Calculated properties

With r²SCAN+rVV10, we obtain for FeSbSe3 [R3m] a magnetic moment per atom of 0.00 μB per atom.

Calculations on Ni2P2O7 [P-31m] (gap: HSE06, wavelength: 589, thickness: 500) with r²SCAN+U with independent particles and HSE06's gap, at 589 nm yield a refractive index at 589 nm (for photon energies below the direct gap) of 1.69 and a Δn at 589 nm (for hν < direct E$_{g}$) of 0.038.

With r2SCAN, we obtain for Co2 La10 Si5 [I422] a magnetic moment per atom of 0.06 μB per atom.

With r2SCAN, we obtain for KAsSeS [Cm] (temperature: 300, doping: 20) a N$_{v}$*K* for electrons (n = 10²⁰ cm⁻³, T = 300 K) of 1.9, a best-to-worst-axis S²σ ratio at 300 K, at the electron concentration that maximises the best-axis S²σ of 26.6, a p-type N$_{v}$*K* at 300 K and a carrier density of 10²⁰ cm⁻³ of 1.9 and a thermoelectric power factor (PF) anisotropy ratio, best/worst axis, with hole doping optimised for the best axis (T = 300 K) of 13.6.

With r2SCAN, we obtain for Ag3 Cu2 Os2 Y12 [Immm] a magnetic moment per atom of 0.00 μB per atom.

Calculations on Bi1 Sb1 Sm2 Y2 [I4mm] with PBEsol yield a non-f band gap (PBEsol, valence from the Hubbard-I limit) of 0.0 eV.

Calculations on CsCl-type TbMg with PBE yield a formation energy from the elements of -0.09 eV atom⁻¹.

Calculations on Ba2CrTaO6 [R3m] with r2SCAN yield a calculated density of 7.24 g cm⁻³, an energy relative to competing phases of 32 meV per atom and an atomisation energy per atom of 6.35 eV atom⁻¹.

Calculations on pyrite CoS$_{2}$ (u: 8.1, j: 0.5, double counting: fixed, kelvin: 600) with PBEsol+DMFT at 600 K with U = 8.1 eV, J = 0.5 eV and a fixed double counting yield a share of the density of states projected onto magnetic ions at the poorer gap edge in dynamical mean-field theory (0 if there is no gap or a wide band sets it) of 0.0 %.

With r²SCAN+U+rVV10, we obtain for Cl9 N3 Tc3 W1 [Cm] a V/N of 20.5 A^3/atom.

With r2SCAN, we obtain for Mn3BiSb2 [R-3m] a magnetic moment per atom of 1.97 μB per atom.

Calculations on BaSrRh3Au [R3m] with r2SCAN yield a magnetic moment per atom of 0.00 μB per atom.